Formula & Space group & Functional & Spin-spiral rotation angle per unit length (generalized Bloch theorem) [° per nm] \\
\hline
WFePt2 & I4/mmm & DFT-LDA & 0 \\
calcium-ferrite-type CaCr$_2$O$_4$ & - & LDA+U & 368 \\
FeInO$_3$ & R3m & LDA+U & 359 \\